Simulation summary

- diindium trisulfide (Pbam, #55): r2SCAN+rVV10 hole density of states mass 2.0 m_e, effective density of valence states at 300 K 7.3e+19 per cm³, distance to the next valence band 0.00 eV
- AlLaO₆W (P312, #149): DFT-r2SCAN bulk over shear modulus 2.59, longitudinal sound speed 6.00 km/s, transverse sound speed 3.03 km/s, mean sound speed 3.40 km/s, Debye temperature 432 K, minimum lattice thermal conductivity 1.2 W/(m K)
- BaAcMnS4 (Cmcm): DFT-r2SCAN electrons per atom (filled shells, Ba 5p) 6.0, band centre from the Fermi level (filled shells, Ba 5p) -12.52 eV, electrons per atom (filled shells, Mn 3d) 5.3, band centre from the Fermi level (filled shells, Mn 3d) -3.60 eV, electrons per atom (filled shells, Ac 6d) 1.7, electrons per atom (filled shells, Ac 5f) 0.4
- Cs₂F₆RhTl (Fm3̄m, #225): r2SCAN shifted to the HSE06 gap refractive index at long wavelengths 1.70, electronic permittivity 2.88, refractive index at 589 nm 1.73, Abbe number 35, onset of direct absorption at 1 per μm 4.42 eV, calculated onset above band gap 0.08 eV
- I₂ScSe₂ (P1̄, #2): r2SCAN+rVV10 calculated band gap 1.1 eV
- PtZn₄Zr₅ (P4/mmm, #123): DFT-r2SCAN electrons per atom (filled shells, Zr 4d) 3.4, band centre from the Fermi level (filled shells, Zr 4d) -2.08 eV, electrons per atom (filled shells, Pt 5d) 8.9, band centre from the Fermi level (filled shells, Pt 5d) -4.19 eV, electrons per atom (filled shells, Zn 3d) 9.9, band centre from the Fermi level (filled shells, Zn 3d) -7.44 eV
- Cu₄MgP₃ (P4/mmm, #123): DFT-r2SCAN electrons per atom (filled shells, Cu 3d) 9.7, band centre from the Fermi level (filled shells, Cu 3d) -3.75 eV, electrons per atom (filled shells, P 3p) 4.3, band centre from the Fermi level (filled shells, P 3p) -4.85 eV
- CsI₈Mn₂Sr (P3̄, #147): r2SCAN+U+rVV10 quadrupole coupling size (Sr) 12.9 MHz, highest NQR line (Sr) 2.15 MHz, field gradient Vzz (Mn) -0.83 ×10²¹ V/m², field gradient's asymmetry (Mn) 0.00, quadrupole coupling size (Mn) 6.65 MHz, highest NQR line (Mn) 2.00 MHz
- I₄K₁₀O₃ (I4/mmm, #139): r2SCAN+rVV10 electron density of states mass 0.35 m_e, effective density of conduction states at 300 K 5.3e+18 per cm³, distance to the next conduction band 0.34 eV, hole mass 2.2 m_e, hole density of states mass 4.5 m_e, effective density of valence states at 300 K 2.4e+20 per cm³
- Ca₂Pd₃Sn₄Zn (P4̄m2, #115): DFT-r2SCAN nearest neighbours (Pd–Sn) 2.61 Å, nearest neighbours (Zn–Sn) 2.69 Å, nearest neighbours (Ca–Sn) 3.38 Å
- BCsNaP₂Rb (C2/m, #12): r2SCAN+rVV10 shifted to the HSE06 gap calculated onset above band gap 0.29 eV, onset of direct absorption at 10 per μm 2.89 eV, direct absorption at 589 nm 0.00 per μm, efficiency of an ideal solar cell 0.5 μm thick by direct absorption 7.6 %
- Ni₆Zn₆Zr (Immm, #71): DFT-r2SCAN field gradient Vzz (Zr) 0.91 ×10²¹ V/m², field gradient's asymmetry (Zr) 0.05, quadrupole coupling size (Zr) 3.88 MHz, highest NQR line (Zr) 1.16 MHz
- Ga₄LiY (P6̄m2, #187): DFT-r2SCAN resistivity times mean free path along worst axis 115 ×10⁻¹⁶ Ω m²
- Ga₄RhSr₂Zn₃ (P4̄m2, #115): DFT-r2SCAN unscreened plasma energy of free electrons 5.03 eV, least unscreened plasma energy over polarisations 3.16 eV, lowest plasmon 12.32 eV, plasmonic quality −ε1/ε2 at 633 nm 1.0, sunlight absorbed by an opaque piece 33 %, daylight through a 10 nm film 35 %
- La2AgIn8 (P4/mmm): DFT-r2SCAN mean Bader charge (La) 1.24 e, mean Bader charge (Ag) -0.56 e, mean Bader charge (In) -0.24 e
- AuS₂Sc₄ (Cmcm, #63): DFT-r2SCAN interband ε2 (3 eV) 7.4, interband ε2 (5 eV) 6.8
- CuSe₇SnTb₃ (P6₃, #173): r2SCAN shifted to the HSE06 gap refractive index at long wavelengths 2.82, electronic permittivity 7.97, refractive index at 589 nm 3.20, birefringence at long wavelengths 0.009, birefringence at 589 nm 0.087, onset of direct absorption at 1 per μm 2.20 eV
- CuPdSn₂ (P3̄m1, #164): DFT-r2SCAN electrons per atom (filled shells, Sn 5p) 2.6, band centre from the Fermi level (filled shells, Sn 5p) -3.14 eV
- MnRuV₆ (Amm2, #38): DFT-r2SCAN bulk modulus 158 GPa
- BaSrIr2N2 (P-4m2): DFT-r2SCAN mean Bader charge (Ba) 1.36 e, mean Bader charge (Sr) 1.47 e, mean Bader charge (Ir) -0.14 e, mean Bader charge (N) -1.28 e
- B₂GaRh₅Zr₂ (P4/mbm, #127): DFT-r2SCAN reflectance (450 nm) 45 %, reflectance (550 nm) 51 %, reflectance (633 nm) 53 %, reflectance (650 nm) 54 %
- Cl₈Fe₂Ni (C2/m, #12): DFT-HSE06 calculated least direct gap 3.34 eV
- MnNiO₆Ta (P4₂nm, #102): r2SCAN+U electrons per atom (filled shells, Ni 3d) 8.0, band centre from the Fermi level (filled shells, Ni 3d) -3.43 eV, electrons per atom (filled shells, Mn 3d) 4.7, band centre from the Fermi level (filled shells, Mn 3d) -4.17 eV, electrons per atom (filled shells, Ta 5d) 2.3, band centre from the Fermi level (filled shells, Ta 5d) -4.20 eV
- ScZr2Ni2 (C2/m): DFT-r2SCAN volume 18 Å³ per atom
- AlCaIn₂Pd₄ (R3̄m, #166): DFT-r2SCAN states at the Fermi level per eV per atom of its element (Ca 3d) 0.27, states at the Fermi level per eV per atom of its element (Pd 4d) 0.19, states at the Fermi level per eV per atom of its element (In 5s) 0.081, states at the Fermi level per eV per atom of its element (In 5p) 0.38, states at the Fermi level per eV per atom of its element (Al 3p) 0.23
- NbO₄S₃Sm₃ (Pna2₁, #33): DFT-r2SCAN electron mass (along b) 11 m_e, electron mass (along c) 13 m_e, electron mass (along a) 15 m_e
- CuGe₂O₇Sr₂ (P4̄2₁m, #113): DFT-r2SCAN electrons per atom (filled shells, O 2p) 5.1, band centre from the valence band top (filled shells, O 2p) -3.24 eV
- NiRh6Al5 (Cmmm): DFT-r2SCAN electrons per atom (filled shells, Ni 3d) 8.6, band centre from the Fermi level (filled shells, Ni 3d) -2.31 eV, electrons per atom (filled shells, Rh 4d) 8.5, band centre from the Fermi level (filled shells, Rh 4d) -3.16 eV, electrons per atom (filled shells, Al 3p) 2.1, band centre from the Fermi level (filled shells, Al 3p) -4.46 eV
- Ga₄Sr₃Zn₂ (P6̄m2, #187): DFT-r2SCAN states at the Fermi level per eV per atom of its element (Sr 4d) 0.60, states at the Fermi level per eV per atom of its element (Zn 3d) 0.012, states at the Fermi level per eV per atom of its element (Ga 4s) 0.012, states at the Fermi level per eV per atom of its element (Ga 4p) 0.55
- Ba3Ti2S7 (I4/mmm): r2SCAN shifted to the HSE06 gap refractive index at long wavelengths 3.20, electronic permittivity 10.3, refractive index at 589 nm 3.90, birefringence at long wavelengths 0.299, birefringence at 589 nm 0.095, onset of direct absorption at 1 per μm 0.82 eV
- half-Heusler BiNdPd: DFT-HSE06 (remark: 4f levels left out) calculated least direct gap 0.77 eV
- Cl₈Ga₂NpPb (P2/m, #10): r2SCAN+rVV10 electron mass (along [101]) 25 m_e